Simulation summary

1. Al-doped rutile TiO2 with 2 Al replacing Ti and 1 O vacancy per 8 formula units, lowest-energy config. found, (110) film strained to match RuO2, s.g. Cm: r²SCAN+rVV10 (remark: not checked against measurements; the film keeps a shear from its dopants' order) strain imposed on the film's plane through the basal lattice constant (positive if tensile) -1.49 %, strain imposed on the film's plane through lattice constant c (positive if tensile) 5.16 %